{"formula": "disordered RuO2 layer on Ru(0001), with 3.8 OH per nm² (a model of ruthenium's native oxide)", "case": "reaction O-H* + Ru(tmm)(CO)3 → O-Ru(CO)3(tmm·H)* (Ru(tmm)(CO)3 = tricarbonyl(trimethylenemethane)ruthenium) at a full inhibitor layer of butanethiol (bound by BuSH + OH* → C4H9S* + H2O; 3.8 per nm²), less one molecule per cell,, in-plane cell area 1.57 nm²", "xc": "rev-vdW-DF2//r²SCAN+rVV10", "remark": "not checked against measurements; its electronic state is in doubt; one patch of a glass that a learned potential made; the reference layer relaxed to a lower form", "ΔEr for forming the adsorbed products from the non-interacting reactants [eV]": 1.04}
{"formula": "SiH3Cl(ads) → SiH3(ads) + Cl(ads) on MoSi2(112) (tetragonal, Si termination, O precoverage 12.1 nm⁻²)", "case": "slab cell with a surface area of 1.24 nm²", "xc": "r²SCAN+rVV10//rev-vdW-DF2", "remark": "not checked against measurements; the surface itself rearranges; the layer has a lower arrangement that the search missed; may include a further rebuilding of the surface", "reaction energy with each species adsorbed separately [eV]": -0.18}
{"formula": "cyclo[CH(O)CH2CHCHCHCH](ads) + O(ads) → cyclo[CCHCH2CH(O)CHCH](ads) + OH(ads) on Ru(10-15)", "xc": "RPBE//rev-vdW-DF2", "remark": "not checked against measurements", "reaction energy with each species adsorbed separately [eV]": 0.67}
{"formula": "Al(C2H5)F* dissociation to Al(C2H5)* + F* on the CoAl(110) surface exposing both Al and Co", "xc": "rev-vdW-DF2", "remark": "this method puts whole depositions too far uphill", "reaction energy with each species adsorbed separately [eV]": 0.56}
{"formula": "reaction NH3* + Cl* → NH2* + HCl* on Al-terminated RuAl(100)", "xc": "optB88-vdW//rev-vdW-DF2", "remark": "not checked against measurements", "reaction energy with each species adsorbed separately [eV]": 1.47}
{"formula": "the reaction (CH3)3CNH2* → CH3C(CH2)(CH3)NH2* + H* on N/Ti-terminated TiN(100)", "xc": "r²SCAN+rVV10//rev-vdW-DF2", "remark": "not checked against measurements", "reaction energy with each species adsorbed separately [eV]": 0.66}
{"formula": "H-precovered GaN(0001), reaction site excepted", "case": "reaction NH2* + H* → NH3(g) (recombinative desorption) at two neighbouring top atoms (In-NH2 and Ga-H), H on 3 of every 4 surface atoms, 1.05 nm² slab cell", "xc": "r²SCAN+rVV10", "remark": "not checked against measurements; the surface rearranged as it relaxed", "overall reaction energy, products separated [eV]": 2.18, "surface reaction energy excluding product desorption [eV]": 0.28, "energy cost of desorbing the gaseous product from the surface [eV]": 1.90}
{"formula": "Mo(NH2)F3* → MoF3* + NH2* on the Mo/N-terminated β-Mo2N(001) surface", "xc": "rev-vdW-DF2", "remark": "this method puts whole depositions too far uphill", "reaction energy with each species adsorbed separately [eV]": 0.66}
{"formula": "Si0.5Ge0.5(100)-(2×1) with its dimer atoms each bearing one Cl", "case": "etch step (*Si)GeCl3 + Cl2(g) → *SiCl + GeCl4(g) (Cl2 breaking the last Ge-Si back bond; once the site has reacted with 2 Cl2), Ge site, starting bonds (Å): Cl 2.17, Cl 2.17, Cl 2.17, Si 2.52, cell 1.22 nm²", "xc": "HSE06-D3(BJ)//r²SCAN+rVV10", "remark": "not checked against measurements; includes the strain of a crowded layer; one random arrangement of the alloy", "overall reaction energy, separated reactants to separated products [eV]": -3.41}
{"formula": "CH3C(CH)CH3* dissociation to CH3C(CH)CH2* + H* at the (111) surface of copper", "xc": "optB88-vdW//rev-vdW-DF2", "remark": "not checked against measurements", "reaction energy with each species adsorbed separately [eV]": 0.47}
{"formula": "clean (110) facet of Mo", "case": "reaction [C5H14NSi]* + Mo(NMe2)4 → NMe2* + [C5H14NSi]Mo(NMe2)3* (Mo(NMe2)4 = tetrakis(dimethylamido)molybdenum) at a full inhibitor layer of (dimethylamino)trimethylsilane (bound by SiMe3(NMe2) → SiC5H14N* + ½ H2; 2.0 per nm²), in-plane cell area 1.54 nm²", "xc": "optB88-vdW//r²SCAN+rVV10", "remark": "not checked against measurements", "ΔEr for forming the adsorbed products from the non-interacting reactants [eV]": 0.27}
{"formula": "H-precovered GaN(0001), reaction site excepted", "case": "reaction CH3* + H* → CH4(g) (recombinative desorption) at two neighbouring top atoms (Sc-CH3 and Ga-H), H on 3 of every 4 surface atoms, 1.05 nm² slab cell", "xc": "ωB97M-V//r²SCAN+rVV10", "remark": "not checked against measurements", "overall reaction energy, products separated [eV]": 1.12}
{"formula": "amorphous SiO2 with 4.1 OH per nm²", "case": "reaction O-H* + Ir(acac)3 → O-Ir(acac)2* + Hacac (Ir(acac)3 = tris(acetylacetonato)iridium) at a full inhibitor layer of (dimethylamino)trimethylsilane (bound by SiMe3(NMe2) + H* → SiC3H9* + C2H7N; 2.8 per nm²), less one molecule per cell,, 1.45 nm² cell", "xc": "ωB97M-V//r²SCAN+rVV10", "remark": "not checked against measurements; one patch of a glass that a learned potential made; the slab has a lower form", "ΔEr for forming the adsorbed products from the non-interacting reactants [eV]": -0.01, "overall reaction energy, separated reactants to separated products [eV]": 1.24}
{"formula": "wurtzite-phase ZnO(0001) ALD starting surface with 5.6 bridging hydroxyls (OH) per nm²", "case": "reaction OH* + aniline → NHPh* + H2O (surface group's replacement), in-plane supercell area 1.08 nm²", "xc": "HSE06-D3(BJ)//r²SCAN+rVV10", "remark": "not checked against measurements; the polar slab has an unscreened field", "reaction energy from separated reactants to separated products, best site found [eV]": -0.33}
{"formula": "amorphous TiO2 with 4.1×10¹⁴ OH/cm²", "case": "reaction O-H* + Ti(NMe2)4 → O-Ti(NMe2)3* + HNMe2 (Ti(NMe2)4 = tetrakis(dimethylamido)titanium) at a full inhibitor layer of bis(dimethylamino)dimethylsilane (bound by SiMe2(NMe2)2 + H* → SiC4H12N* + C2H7N; 2.0 per nm²), less one molecule per cell,, in-plane cell area 1.46 nm²", "xc": "HSE06-D3(BJ)//r²SCAN+rVV10", "remark": "not checked against measurements; one patch of a glass that a learned potential made", "ΔEr for forming the adsorbed products from the non-interacting reactants [eV]": -1.69, "overall reaction energy, separated reactants to separated products [eV]": -1.24}
{"formula": "otherwise hydrogen-terminated 4H-SiC(000-1) surface with steps one bilayer high", "case": "reaction F* + H* → HF(g) (recombinative desorption) at an atom of a step's edge and the lower terrace's nearest (Si-F and C-H), in-plane supercell area 2.62 nm²", "xc": "HSE06-D3(BJ)//r²SCAN+rVV10", "remark": "not checked against measurements; a state with two lone dangling bonds may have a lower, spin-polarized form", "overall reaction energy, products separated [eV]": 5.11, "surface reaction energy excluding product desorption [eV]": 4.75, "energy cost of desorbing the gaseous product from the surface [eV]": 0.36}
{"formula": "dissociation of adsorbed Al(CH3)3I into adsorbed Al(CH3)2I and CH3 on the Al-terminated Al3Ti(110) surface", "xc": "rev-vdW-DF2", "remark": "this method puts whole depositions too far uphill; an adsorbate has partly split", "reaction energy with each species adsorbed separately [eV]": -0.38}
{"formula": "clean (110) facet of W", "case": "reaction HfCp(NMe2)3 → Hf(C5H5)(NMe2)2* + NMe2* (HfCp(NMe2)3 = (cyclopentadienyl)tris(dimethylamido)hafnium) at a full inhibitor layer of butyl(dimethylamino)dimethylsilane (bound by SiMe2(nBu)(NMe2) → SiC8H20N* + ½ H2; 2.0 per nm²), less one molecule per cell,, in-plane cell area 1.48 nm²", "xc": "optB88-vdW//r²SCAN+rVV10", "remark": "not checked against measurements; other bonds change too", "ΔEr for forming the adsorbed products from the non-interacting reactants [eV]": -1.89}
{"formula": "Ta(CH3O)* + H* → Ta* + CH3OH* on an Si-terminated TaSi2(10-12) slab", "xc": "optB88-vdW//rev-vdW-DF2", "remark": "this method puts whole depositions too far uphill", "reaction energy with each species adsorbed separately [eV]": 2.20}
{"formula": "amorphous HfO2 with 6.7×10¹⁴ OH/cm²", "case": "reaction Hf(NMe2)4 → HfC8H24N4(H)* (in which the surface's O-H bond parts, with what it took from the surface in brackets; Hf(NMe2)4 = tetrakis(dimethylamido)hafnium) at a full inhibitor layer of trimethoxy(propyl)silane (bound by Si(nPr)(OMe)3 + H* → SiC5H13O2* + CH4O; 2.5 per nm²), in-plane cell area 1.19 nm²", "xc": "r²SCAN+rVV10", "remark": "not checked against measurements; one patch of a glass that a learned potential made", "ΔEr for forming the adsorbed products from the non-interacting reactants [eV]": -0.09}
{"formula": "AlHCl2* dissociation to AlCl2* + H* on the Al3Sc(111) surface exposing both Al and Sc", "xc": "r²SCAN+rVV10//rev-vdW-DF2", "remark": "this method puts whole depositions too far uphill", "reaction energy with each species adsorbed separately [eV]": -0.47}
{"formula": "hydrogenated a-SiC containing 42 atom % H (Si40C44H60 supercell)", "case": "reaction Si-Si + NH3 → Si-NH2 + H-Si of one molecule with one Si-Si bond, for cleavage of one 2.47 Å bond chosen for its low TS energy, with attack on Si bound to 3 C and 1 Si, the leaving-group Si joined to 3 C and 1 Si at 101°, 110° and 119° to the cleaved bond", "xc": "rev-vdW-DF2 on r²SCAN+rVV10 geometries", "remark": "the same calculation in r2SCAN+rVV10 missed its lab check on reaction energies; the glass is a bond-switching model", "reaction energy relative to the gas-phase molecule and the pristine glass (negative = exothermic) [eV]": 0.31}
{"formula": "step in which adsorbed Al(CH3)3 and adsorbed RhCl3 react to give adsorbed Al(CH3)3Cl and adsorbed RhCl2 on Al/Rh-terminated RhAl(110)", "xc": "RPBE//rev-vdW-DF2", "remark": "this method puts whole depositions too far uphill; a pose with a barely broken bond is lower", "reaction energy with each species adsorbed separately [eV]": -0.41}
{"formula": "Ir(CH3C(O)CC(CH3)O)(acac)* → Ir(acac)* + CH3C(O)CC(CH3)O* on the Ir(111) surface", "case": "acac: acetylacetonate", "xc": "RPBE//rev-vdW-DF2", "remark": "this method puts whole depositions too far uphill", "reaction energy with each species adsorbed separately [eV]": -0.28}
{"formula": "H transfer from adsorbed NH3 to adsorbed acac, giving Hacac* + NH2*, on Rh(211)", "case": "Hacac: acetylacetone (enol), acac: acetylacetonate", "xc": "optB88-vdW//rev-vdW-DF2", "remark": "not checked against measurements", "reaction energy with each species adsorbed separately [eV]": -0.04}
{"formula": "clean (11-20)-oriented AlN surface", "case": "reaction Ga (adatom) + Al (top layer) → Ga (top layer) + Al (adatom) (an adatom's exchange into the top layer), in-plane supercell area 1.07 nm²", "xc": "r²SCAN+rVV10", "remark": "not checked against measurements", "reaction energy (negative = exothermic) [eV]": 1.79}
{"formula": "the reaction Al(C2H5)3* + CuI* → Al(C2H5)3I* + Cu* on Al-terminated θ-CuAl2(001)", "xc": "RPBE//rev-vdW-DF2", "remark": "this method puts whole depositions too far uphill; the surface itself rearranges", "reaction energy with each species adsorbed separately [eV]": 0.27}
{"formula": "otherwise H-covered Si(001)-2×1", "case": "reaction Cl* + H* → HCl(g) (recombinative desorption) with one atom from each of two neighbouring top atoms that aren't dimerised (SiH-Cl and GeH-H), 2.36 nm² cell", "xc": "rev-vdW-DF2//r²SCAN+rVV10", "remark": "not checked against measurements", "overall reaction energy, products separated [eV]": 0.73, "surface reaction energy excluding product desorption [eV]": 0.60, "energy cost of desorbing the gaseous product from the surface [eV]": 0.14}
{"formula": "dissociation of adsorbed Co(CO)(NO) into adsorbed Co(CO) and NO on the Si-terminated CoSi2(111) surface", "xc": "rev-vdW-DF2", "remark": "this method puts whole depositions too far uphill", "reaction energy with each species adsorbed separately [eV]": -0.10}
{"formula": "fluorinated α-Al2O3(0001), with 15.3 F per nm²", "case": "ligand transfer F* + Zn(CH3)2 → CH3* + ZnF(CH3), which hands CH3 to a top Al atom (originally bonded to 3 O and 3 F), 1.37 nm² cell", "xc": "rev-vdW-DF2//r²SCAN+rVV10", "remark": "not checked against measurements; a surface atom is also pulled from its site", "reaction energy before product desorption, relative to the separated reactants [eV]": 1.14}
{"formula": "SiF2I* → SiF2* + I* on the Si-terminated tetragonal WSi2(112) surface", "xc": "optB88-vdW//rev-vdW-DF2", "remark": "not checked against measurements", "reaction energy with each species adsorbed separately [eV]": -0.32}
{"formula": "bond scission in CHCCH* to give CHC* and CH* on the NiSi(111) slab terminated by Ni and Si and precovered with silicon at 10.4 atoms/nm²", "case": "slab cell with a surface area of 1.16 nm²", "xc": "RPBE//rev-vdW-DF2", "remark": "not checked against measurements; the surface itself rearranges", "reaction energy with each species adsorbed separately [eV]": -0.09}